Simulation summary

B in place of one Si atom 3.1 Å below the Si-terminated C54-TiSi2(111) surface, axes a < b < c, B relaxes off the site; rev-vdW-DF2 (remark: this method missed its lab check on pure metals; the clean surface is partly reconstructed); E_subst for B replacing Si, with μ(B) = E(BH3, gas) − (3/2)E(H2, gas) and μ(Si) = E(solid Si) per atom: 0.43 eV; segregation energy E_seg with respect to the same type of site at a depth of 4.4 Å (negative if this site is favoured): 0.12 eV
a 2-atom Sn cluster on bare GaN(10-10), lowest form found, unreacted with the surface; HSE06+D3(BJ)//r²SCAN+rVV10 (remark: the same calculation in r2SCAN+rVV10 missed its lab check); island binding energy per atom with respect to well-separated adatoms (> 0 if bound): 0.29 eV; energy required to detach a single atom from the cluster onto the bare surface as an isolated adatom: 0.58 eV; binding energy per atom relative to free atoms (positive = bound): 3.23 eV
methylated amorphous SiO2 (a model of SiOCH), with 2.8 Si-CH3 and 1.4 OH per nm², tricarbonyl(trimethylenemethane)ruthenium adsorbed on a full inhibitor layer of HCOOH (bound by HCOOH + OH* → CHO2* + H2O; 1.4 per nm²), 1.45 nm² cell; transition-state theory on optB88-vdW//r²SCAN+rVV10 (remark: not checked against measurements; one patch of a glass that a learned potential made; the slab may have a lower form; with estimated vibrations); log10(k_des/s⁻¹) for molecular desorption at 150 °C: 11.1; log10(k_des/s⁻¹) for molecular desorption at 250 °C: 12.3
bixbyite In2O3 (Ia-3, No. 206), Ag interstitial; r²SCAN with HSE06 band edges (remark: a lower state may be missing; such peaks were too low in GaN); peak emission energy Eem for electron capture at charge +2 (if radiative): 1.06 eV